Simulation summary

Crystal, System, Theory, Remark, Highest temperature of the ALD window (scanned from 50 to 400 °C) [°C]
"thermal ALD of Ru on Ru(10-11) from Ru(C2H5)Cp(CO)2, then N2H4", "doses: 10 Pa for 2 s then 100 Pa for 10 s, with 5 s purges", a mean-field microkinetic model on RPBE//rev-vdW-DF2 (worse than guessing on published processes), "this model missed its lab check; the model has no sink for the precursor's carbon, so any that stays limits growth; no sign that the precursor is stable", 400